Computed values

Task: estimate the r2SCAN+SOC result for valence-band holes in HfCuTlSe₃ (space group Cmcm, No. 63) (remark: The undoped crystal's own electrons and holes change the coefficient by 10 μV/K or more up to 10¹⁸ per cm³ at 600 K and up to 10¹⁹ at 900 K, and the second set's often at heavier doping and lower temperature too. Those values hang on the gap, and on giving electrons and holes the same relaxation time. r2SCAN usually makes a gap too narrow. HSE06 gives these bands a gap of 1.19 eV).
Answer: thermopower at room temperature for a doping level of 1e+18 cm⁻³ 503 μV K⁻¹, thermopower at room temperature for a doping level of 1e+19 cm⁻³ 306 μV K⁻¹, thermopower at room temperature for a doping level of 1e+20 cm⁻³ 120 μV K⁻¹ and thermopower at room temperature for a doping level of 1e+21 cm⁻³ 22 μV K⁻¹

Q: What does HSE06+SOC give for negative charge carriers (e⁻) in alpha-PbMgNa₂?
A: The thermopower at room temperature for a doping level of 1e+18 cm⁻³ is 3 μV K⁻¹, the thermopower at room temperature for a doping level of 1e+19 cm⁻³ is 3 μV K⁻¹, the thermopower at room temperature for a doping level of 1e+20 cm⁻³ is -11 μV K⁻¹ and the thermopower at room temperature for a doping level of 1e+21 cm⁻³ is -33 μV K⁻¹.